Computed values

[PBEsol] Rb₂GeBr₂I₂ (I4/mmm): lowest optical phonon at the zone centre (negative if imaginary) = 31.74 cm⁻¹
[SevenNet-l3i5 (machine-learned potential)] MnAu2Ag6 (C2/m): lowest optical phonon at the zone centre (negative if imaginary) = 60.98 cm⁻¹
[PBEsol] HfInSe₂ (R3m): lowest optical phonon at the zone centre (negative if imaginary) = 14.54 cm⁻¹
[PET-OMat-S (machine-learned potential)] FeIrGa (P6̄2m): lowest optical phonon at the zone centre (negative if imaginary) = 59.15 cm⁻¹
[PBEsol] RhNi₄Cu₄ (I4/mmm): lowest optical phonon at the zone centre (negative if imaginary) = 153.3 cm⁻¹
[PET-OMAD-S (machine-learned potential)] Sr₆RhSb₂ (P6̄2m): lowest optical phonon at the zone centre (negative if imaginary) = 62.33 cm⁻¹
[PBEsol] Pb3S2Se (C2/c): lowest optical phonon at the zone centre (negative if imaginary) = 38.43 cm⁻¹
[PET-OMat-S (machine-learned potential)] Cr₂ZrS₄ (C2/m): lowest optical phonon at the zone centre (negative if imaginary) = 117.2 cm⁻¹
[PET-OMat-S (machine-learned potential)] Pb₅Sn₂S₇ (P1̄): lowest optical phonon at the zone centre (negative if imaginary) = -78.22 cm⁻¹
[PBEsol] HfTi₂MoN₄ (P3̄m1): lowest optical phonon at the zone centre (negative if imaginary) = 94.72 cm⁻¹
[PBEsol] Nb₄WSi₃ (I4/mcm): lowest optical phonon at the zone centre (negative if imaginary) = 112.4 cm⁻¹
[PET-MAD-S 1.6 (machine-learned potential)] W₄AlSe₈ (F4̄3m): lowest optical phonon at the zone centre (negative if imaginary) = 80.28 cm⁻¹